PBEsol gives YPdZn4 (space group R3m) a volume per atom of 16.2 Å^3/atom.